Within Boltzmann equation in the hybrid HSE06+D3, aluminum monoselenide in R3m (temperature: 300) (remark: relaxed again to a volume 8% smaller than its try's) is found to have an average lattice thermal conductivity at 300 K from the Boltzmann transport equation (HSE06) of 21.69 W m⁻¹ K⁻¹, a smallest principal value of the HSE06 BTE lattice thermal conductivity tensor at 300 K of 2.57 W m⁻¹ K⁻¹, a lattice thermal conductivity anisotropy ratio κ_max/κ_min at 300 K (BTE, HSE06) of 12.15, an average fractional linewidth Γ/ω at T = 300 K from the HSE06 phonon BTE of 0.63 % and a fractional contribution of the wave-like channel to κph at T = 300 K (BTE, HSE06 force constants) of 0.15 %.
BaCu(AsO4)F in P2_12_12_1 (temperature: 300) was studied in Boltzmann equation in the hybrid HSE06 (remark: without scattering by spins), where its average lattice thermal conductivity at 300 K from the Boltzmann transport equation (HSE06) equals 1.01 W m⁻¹ K⁻¹, its smallest principal value of the HSE06 BTE lattice thermal conductivity tensor at 300 K equals 0.79 W m⁻¹ K⁻¹ and its lattice thermal conductivity anisotropy ratio κ_max/κ_min at 300 K (BTE, HSE06) equals 1.43.
Within Boltzmann equation in the hybrid HSE06, SrCa2O3 in P-3m1 (temperature: 300) is found to have an average lattice thermal conductivity at 300 K from the Boltzmann transport equation (HSE06) of 8.69 W m⁻¹ K⁻¹, a smallest principal value of the HSE06 BTE lattice thermal conductivity tensor at 300 K of 7.78 W m⁻¹ K⁻¹, a lattice thermal conductivity anisotropy ratio κ_max/κ_min at 300 K (BTE, HSE06) of 1.18, an average fractional linewidth Γ/ω at T = 300 K from the HSE06 phonon BTE of 2.19 % and a fractional contribution of the wave-like channel to κph at T = 300 K (BTE, HSE06 force constants) of 3.04 %.
Ag2BeSiS4 in I-4 (temperature: 300) was studied in Boltzmann equation in the hybrid HSE06, where its average lattice thermal conductivity at 300 K from the Boltzmann transport equation (HSE06) equals 1.67 W m⁻¹ K⁻¹, its smallest principal value of the HSE06 BTE lattice thermal conductivity tensor at 300 K equals 1.42 W m⁻¹ K⁻¹, its lattice thermal conductivity anisotropy ratio κ_max/κ_min at 300 K (BTE, HSE06) equals 1.26, its average fractional linewidth Γ/ω at T = 300 K from the HSE06 phonon BTE equals 3.67 % and its fractional contribution of the wave-like channel to κph at T = 300 K (BTE, HSE06 force constants) equals 11.29 %.
SrMg5O6 in C2/m (temperature: 300) was studied in Boltzmann equation in the hybrid HSE06, where its average lattice thermal conductivity at 300 K from the Boltzmann transport equation (HSE06) equals 3.40 W m⁻¹ K⁻¹, its smallest principal value of the HSE06 BTE lattice thermal conductivity tensor at 300 K equals 2.59 W m⁻¹ K⁻¹, its lattice thermal conductivity anisotropy ratio κ_max/κ_min at 300 K (BTE, HSE06) equals 1.60, its average fractional linewidth Γ/ω at T = 300 K from the HSE06 phonon BTE equals 4.87 % and its fractional contribution of the wave-like channel to κph at T = 300 K (BTE, HSE06 force constants) equals 23.25 %.
magnesium zirconate in R-3 (temperature: 300) was studied in Boltzmann equation in the hybrid HSE06, where its average lattice thermal conductivity at 300 K from the Boltzmann transport equation (HSE06) equals 8.64 W m⁻¹ K⁻¹, its smallest principal value of the HSE06 BTE lattice thermal conductivity tensor at 300 K equals 8.58 W m⁻¹ K⁻¹, its lattice thermal conductivity anisotropy ratio κ_max/κ_min at 300 K (BTE, HSE06) equals 1.02, its mean fractional phonon linewidth ⟨Γ/ω⟩ at T = 300 K from HSE06 equals 2.0 % and its fractional contribution of the wave-like channel to κph at T = 300 K (BTE, HSE06 force constants) equals 4.85 %.
Within Boltzmann equation in the hybrid HSE06, tetragonal ZrOS in P4/nmm (temperature: 300) is found to have an average lattice thermal conductivity at 300 K from the Boltzmann transport equation (HSE06) of 17.20 W m⁻¹ K⁻¹, a smallest principal value of the HSE06 BTE lattice thermal conductivity tensor at 300 K of 11.31 W m⁻¹ K⁻¹, a lattice thermal conductivity anisotropy ratio κ_max/κ_min at 300 K (BTE, HSE06) of 1.78, an average fractional linewidth Γ/ω at T = 300 K from the HSE06 phonon BTE of 0.91 % and a fractional contribution of the wave-like channel to κph at T = 300 K (BTE, HSE06 force constants) of 1.31 %.
Within Boltzmann equation in the hybrid HSE06, 2H-LiNbS2 (temperature: 300) is found to have an average lattice thermal conductivity at 300 K from the Boltzmann transport equation (HSE06) of 14.72 W m⁻¹ K⁻¹, a smallest principal value of the HSE06 BTE lattice thermal conductivity tensor at 300 K of 2.59 W m⁻¹ K⁻¹, a lattice thermal conductivity anisotropy ratio κ_max/κ_min at 300 K (BTE, HSE06) of 8.03, an average fractional linewidth Γ/ω at T = 300 K from the HSE06 phonon BTE of 1.40 % and a fractional contribution of the wave-like channel to κph at T = 300 K (BTE, HSE06 force constants) of 1.00 %.
SrFeO4 in I41/a (temperature: 300) was studied in Boltzmann equation in the hybrid HSE06 (remark: without scattering by spins), where its average lattice thermal conductivity at 300 K from the Boltzmann transport equation (HSE06) equals 1.72 W m⁻¹ K⁻¹, its smallest principal value of the HSE06 BTE lattice thermal conductivity tensor at 300 K equals 1.18 W m⁻¹ K⁻¹ and its lattice thermal conductivity anisotropy ratio κ_max/κ_min at 300 K (BTE, HSE06) equals 1.69.
Within Boltzmann equation in the hybrid HSE06+D3, InGeSe in R-3m (temperature: 300) is found to have an average lattice thermal conductivity at 300 K from the Boltzmann transport equation (HSE06) of 11.98 W m⁻¹ K⁻¹, a smallest principal value of the HSE06 BTE lattice thermal conductivity tensor at 300 K of 2.73 W m⁻¹ K⁻¹, a lattice thermal conductivity anisotropy ratio κ_max/κ_min at 300 K (BTE, HSE06) of 6.08, an average fractional linewidth Γ/ω at T = 300 K from the HSE06 phonon BTE of 0.50 % and a fractional contribution of the wave-like channel to κph at T = 300 K (BTE, HSE06 force constants) of 0.00 %.
Within Boltzmann equation in the hybrid HSE06, In2SnTe in I-42d (temperature: 300) (remark: k-mesh untested) is found to have an average lattice thermal conductivity at 300 K from the Boltzmann transport equation (HSE06) of 4.03 W m⁻¹ K⁻¹, a smallest principal value of the HSE06 BTE lattice thermal conductivity tensor at 300 K of 3.78 W m⁻¹ K⁻¹ and a lattice thermal conductivity anisotropy ratio κ_max/κ_min at 300 K (BTE, HSE06) of 1.10.
CsTlO2 in P6_3/mmc (temperature: 300) was studied in Boltzmann equation in the hybrid HSE06, where its average lattice thermal conductivity at 300 K from the Boltzmann transport equation (HSE06) equals 2.42 W m⁻¹ K⁻¹, its smallest principal value of the HSE06 BTE lattice thermal conductivity tensor at 300 K equals 1.78 W m⁻¹ K⁻¹, its lattice thermal conductivity anisotropy ratio κ_max/κ_min at 300 K (BTE, HSE06) equals 1.54, its average fractional linewidth Γ/ω at T = 300 K from the HSE06 phonon BTE equals 7.70 % and its fractional contribution of the wave-like channel to κph at T = 300 K (BTE, HSE06 force constants) equals 13.00 %.
Within Boltzmann equation in the hybrid HSE06, ScAsTe in P4/nmm (temperature: 300) (remark: without scattering by electrons; metallic, and in good metals electrons carry most of the heat; the lattice part leaves out scattering by electrons, so may be too high) is found to have an average lattice thermal conductivity at 300 K from the Boltzmann transport equation (HSE06) of 3.95 W m⁻¹ K⁻¹, a phonon thermal conductivity κph at 300 K in the direction of poorest heat conduction, calculated with HSE06 of 1.66 W m⁻¹ K⁻¹ and a κL,max/κL,min (HSE06, 300 K) of 3.07.
Within Boltzmann equation in the hybrid HSE06, Ba2AgCoN2 in Pmmm (temperature: 300) (remark: without scattering by spins) is found to have an average lattice thermal conductivity at 300 K from the Boltzmann transport equation (HSE06) of 7.30 W m⁻¹ K⁻¹, a smallest principal value of the HSE06 BTE lattice thermal conductivity tensor at 300 K of 2.58 W m⁻¹ K⁻¹ and a lattice thermal conductivity anisotropy ratio κ_max/κ_min at 300 K (BTE, HSE06) of 5.16.
Cu2SiTe2S in Cmc2_1 (temperature: 300) was studied in Boltzmann equation in the hybrid HSE06, where its average lattice thermal conductivity at 300 K from the Boltzmann transport equation (HSE06) equals 3.62 W m⁻¹ K⁻¹, its smallest principal value of the HSE06 BTE lattice thermal conductivity tensor at 300 K equals 3.12 W m⁻¹ K⁻¹, its lattice thermal conductivity anisotropy ratio κ_max/κ_min at 300 K (BTE, HSE06) equals 1.37, its average fractional linewidth Γ/ω at T = 300 K from the HSE06 phonon BTE equals 2.66 % and its fractional contribution of the wave-like channel to κph at T = 300 K (BTE, HSE06 force constants) equals 2.29 %.
Within Boltzmann equation in the hybrid HSE06, Zr2MoO6 in P-1 (temperature: 300) (remark: without scattering by spins) is found to have an average lattice thermal conductivity at 300 K from the Boltzmann transport equation (HSE06) of 16.59 W m⁻¹ K⁻¹, a smallest principal value of the HSE06 BTE lattice thermal conductivity tensor at 300 K of 11.85 W m⁻¹ K⁻¹ and a lattice thermal conductivity anisotropy ratio κ_max/κ_min at 300 K (BTE, HSE06) of 1.84.
Within Boltzmann equation in the hybrid HSE06, lanthanum oxytelluride in I4/mmm (temperature: 300) is found to have an average lattice thermal conductivity at 300 K from the Boltzmann transport equation (HSE06) of 7.30 W m⁻¹ K⁻¹, a smallest principal value of the HSE06 BTE lattice thermal conductivity tensor at 300 K of 3.95 W m⁻¹ K⁻¹, a lattice thermal conductivity anisotropy ratio κ_max/κ_min at 300 K (BTE, HSE06) of 2.28, an average fractional linewidth Γ/ω at T = 300 K from the HSE06 phonon BTE of 1.68 % and a fractional contribution of the wave-like channel to κph at T = 300 K (BTE, HSE06 force constants) of 1.57 %.
Within Boltzmann equation in the hybrid HSE06, Ca5Sb2Te2 in C2/m (temperature: 300) is found to have an average lattice thermal conductivity at 300 K from the Boltzmann transport equation (HSE06) of 2.41 W m⁻¹ K⁻¹, a phonon thermal conductivity κph at 300 K in the direction of poorest heat conduction, calculated with HSE06 of 1.56 W m⁻¹ K⁻¹, a κL,max/κL,min (HSE06, 300 K) of 2.05, a mean fractional phonon linewidth ⟨Γ/ω⟩ at T = 300 K from HSE06 of 2.3 % and a fractional contribution of the wave-like channel to κph at T = 300 K (BTE, HSE06 force constants) of 4.62 %.
Within Boltzmann equation in the hybrid HSE06, ScVO4 in Cmcm (temperature: 300, grain: 20) is found to have an average lattice thermal conductivity at 300 K from the Boltzmann transport equation (HSE06) of 10.28 W m⁻¹ K⁻¹, a smallest principal value of the HSE06 BTE lattice thermal conductivity tensor at 300 K of 7.71 W m⁻¹ K⁻¹, a lattice thermal conductivity anisotropy ratio κ_max/κ_min at 300 K (BTE, HSE06) of 1.66, an average fractional linewidth Γ/ω at T = 300 K from the HSE06 phonon BTE of 1.50 %, a fractional contribution of the wave-like channel to κph at T = 300 K (BTE, HSE06 force constants) of 3.23 % and an average lattice thermal conductivity at 300 K for a grain size of 20 nm (HSE06) of 4.52 W m⁻¹ K⁻¹.
geikielite (magnesium titanate) (temperature: 300) was studied in Boltzmann equation in the hybrid HSE06, where its average lattice thermal conductivity at 300 K from the Boltzmann transport equation (HSE06) equals 11.14 W m⁻¹ K⁻¹, its smallest principal value of the HSE06 BTE lattice thermal conductivity tensor at 300 K equals 10.48 W m⁻¹ K⁻¹, its lattice thermal conductivity anisotropy ratio κ_max/κ_min at 300 K (BTE, HSE06) equals 1.10, its average fractional linewidth Γ/ω at T = 300 K from the HSE06 phonon BTE equals 1.92 % and its fractional contribution of the wave-like channel to κph at T = 300 K (BTE, HSE06 force constants) equals 5.21 %. Experiment gives it a thermal conductivity of 6.7 W/(m K) (ceramic, 298 K, 1.7% porosity).
Ba3Hf2O7 in I4/mmm (temperature: 300) was studied in Boltzmann equation in the hybrid HSE06, where its average lattice thermal conductivity at 300 K from the Boltzmann transport equation (HSE06) equals 3.52 W m⁻¹ K⁻¹, its smallest principal value of the HSE06 BTE lattice thermal conductivity tensor at 300 K equals 2.22 W m⁻¹ K⁻¹, its lattice thermal conductivity anisotropy ratio κ_max/κ_min at 300 K (BTE, HSE06) equals 1.87, its average fractional linewidth Γ/ω at T = 300 K from the HSE06 phonon BTE equals 3.28 % and its fractional contribution of the wave-like channel to κph at T = 300 K (BTE, HSE06 force constants) equals 11.30 %.
Cd3BeS4 in Pmn2_1 (temperature: 300) was studied in Boltzmann equation in the hybrid HSE06, where its average lattice thermal conductivity at 300 K from the Boltzmann transport equation (HSE06) equals 6.50 W m⁻¹ K⁻¹, its phonon thermal conductivity κph at 300 K in the direction of poorest heat conduction, calculated with HSE06 equals 6.20 W m⁻¹ K⁻¹, its κL,max/κL,min (HSE06, 300 K) equals 1.09, its mean fractional phonon linewidth ⟨Γ/ω⟩ at T = 300 K from HSE06 equals 1.2 % and its fractional contribution of the wave-like channel to κph at T = 300 K (BTE, HSE06 force constants) equals 1.58 %.
BTGS in P321 (temperature: 300) was studied in Boltzmann equation in the hybrid HSE06, where its average lattice thermal conductivity at 300 K from the Boltzmann transport equation (HSE06) equals 2.75 W m⁻¹ K⁻¹, its smallest principal value of the HSE06 BTE lattice thermal conductivity tensor at 300 K equals 2.36 W m⁻¹ K⁻¹, its lattice thermal conductivity anisotropy ratio κ_max/κ_min at 300 K (BTE, HSE06) equals 1.50, its average fractional linewidth Γ/ω at T = 300 K from the HSE06 phonon BTE equals 2.47 % and its fractional contribution of the wave-like channel to κph at T = 300 K (BTE, HSE06 force constants) equals 13.88 %.
Within Boltzmann equation in the hybrid HSE06, Sr2HfO4 in P4_2/ncm (temperature: 300) is found to have an average lattice thermal conductivity at 300 K from the Boltzmann transport equation (HSE06) of 2.24 W m⁻¹ K⁻¹, a smallest principal value of the HSE06 BTE lattice thermal conductivity tensor at 300 K of 1.37 W m⁻¹ K⁻¹, a lattice thermal conductivity anisotropy ratio κ_max/κ_min at 300 K (BTE, HSE06) of 1.94, an average fractional linewidth Γ/ω at T = 300 K from the HSE06 phonon BTE of 4.96 % and a fractional contribution of the wave-like channel to κph at T = 300 K (BTE, HSE06 force constants) of 28.77 %.
Within Boltzmann equation in the hybrid HSE06, YGaTeO6 in P-31c (temperature: 300) is found to have an average lattice thermal conductivity at 300 K from the Boltzmann transport equation (HSE06) of 10.66 W m⁻¹ K⁻¹, a smallest principal value of the HSE06 BTE lattice thermal conductivity tensor at 300 K of 8.77 W m⁻¹ K⁻¹, a lattice thermal conductivity anisotropy ratio κ_max/κ_min at 300 K (BTE, HSE06) of 1.32, an average fractional linewidth Γ/ω at T = 300 K from the HSE06 phonon BTE of 1.24 % and a fractional contribution of the wave-like channel to κph at T = 300 K (BTE, HSE06 force constants) of 3.35 %.
Within Boltzmann equation in the hybrid HSE06, rutile tin dioxide in P4_2/mnm (temperature: 300) is found to have an average lattice thermal conductivity at 300 K from the Boltzmann transport equation (HSE06) of 46.87 W m⁻¹ K⁻¹, a smallest principal value of the HSE06 BTE lattice thermal conductivity tensor at 300 K of 39.69 W m⁻¹ K⁻¹, a lattice thermal conductivity anisotropy ratio κ_max/κ_min at 300 K (BTE, HSE06) of 1.54, an average fractional linewidth Γ/ω at T = 300 K from the HSE06 phonon BTE of 0.69 % and a fractional contribution of the wave-like channel to κph at T = 300 K (BTE, HSE06 force constants) of 0.36 %. Measurements on it find a thermal conductivity of 30.3 W/(m K) (ceramic, 311 K, 98% SnO2, bulk density 6.62 g/cm3).
Ag3In2GaSe6 in C2 (temperature: 300) was studied in Boltzmann equation in the hybrid HSE06, where its average lattice thermal conductivity at 300 K from the Boltzmann transport equation (HSE06) equals 1.13 W m⁻¹ K⁻¹, its smallest principal value of the HSE06 BTE lattice thermal conductivity tensor at 300 K equals 1.05 W m⁻¹ K⁻¹, its lattice thermal conductivity anisotropy ratio κ_max/κ_min at 300 K (BTE, HSE06) equals 1.13 and its average fractional linewidth Γ/ω at T = 300 K from the HSE06 phonon BTE equals 5.14 %.
Within Boltzmann equation in the hybrid HSE06, SnGe2O6 in C2/c (temperature: 300) is found to have an average lattice thermal conductivity at 300 K from the Boltzmann transport equation (HSE06) of 3.69 W m⁻¹ K⁻¹, a smallest principal value of the HSE06 BTE lattice thermal conductivity tensor at 300 K of 2.66 W m⁻¹ K⁻¹, a lattice thermal conductivity anisotropy ratio κ_max/κ_min at 300 K (BTE, HSE06) of 1.89, an average fractional linewidth Γ/ω at T = 300 K from the HSE06 phonon BTE of 2.73 % and a fractional contribution of the wave-like channel to κph at T = 300 K (BTE, HSE06 force constants) of 10.52 %.
Within Boltzmann equation in the hybrid HSE06, barium calcium tungstate in I4/m (temperature: 300) is found to have an average lattice thermal conductivity at 300 K from the Boltzmann transport equation (HSE06) of 1.38 W m⁻¹ K⁻¹, a smallest principal value of the HSE06 BTE lattice thermal conductivity tensor at 300 K of 1.35 W m⁻¹ K⁻¹, a lattice thermal conductivity anisotropy ratio κ_max/κ_min at 300 K (BTE, HSE06) of 1.06, an average fractional linewidth Γ/ω at T = 300 K from the HSE06 phonon BTE of 5.48 % and a fractional contribution of the wave-like channel to κph at T = 300 K (BTE, HSE06 force constants) of 24.22 %.
NdBiO2Br2 in P4/nmm (temperature: 300) was studied in Boltzmann equation in the hybrid HSE06+D3 (remark: relaxed again to a c axis 9% shorter than its try's), where its average lattice thermal conductivity at 300 K from the Boltzmann transport equation (HSE06) equals 2.83 W m⁻¹ K⁻¹, its mean fractional phonon linewidth ⟨Γ/ω⟩ at T = 300 K from HSE06 equals 3.1 % and its fraction of the lattice thermal conductivity due to wave-like tunneling at 300 K with the HSE06 hybrid functional equals 6.11 %.
Mg3Nb2O8 in C2/c (temperature: 300) was studied in Boltzmann equation in the hybrid HSE06, where its average lattice thermal conductivity at 300 K from the Boltzmann transport equation (HSE06) equals 5.10 W m⁻¹ K⁻¹, its smallest principal value of the HSE06 BTE lattice thermal conductivity tensor at 300 K equals 4.14 W m⁻¹ K⁻¹, its lattice thermal conductivity anisotropy ratio κ_max/κ_min at 300 K (BTE, HSE06) equals 1.53, its average fractional linewidth Γ/ω at T = 300 K from the HSE06 phonon BTE equals 1.80 % and its fractional contribution of the wave-like channel to κph at T = 300 K (BTE, HSE06 force constants) equals 13.00 %.
barium antimonate in P-31m (temperature: 300) was studied in Boltzmann equation in the hybrid HSE06, where its average lattice thermal conductivity at 300 K from the Boltzmann transport equation (HSE06) equals 8.46 W m⁻¹ K⁻¹, its smallest principal value of the HSE06 BTE lattice thermal conductivity tensor at 300 K equals 3.77 W m⁻¹ K⁻¹, its lattice thermal conductivity anisotropy ratio κ_max/κ_min at 300 K (BTE, HSE06) equals 2.86, its average fractional linewidth Γ/ω at T = 300 K from the HSE06 phonon BTE equals 0.89 % and its fractional contribution of the wave-like channel to κph at T = 300 K (BTE, HSE06 force constants) equals 2.16 %.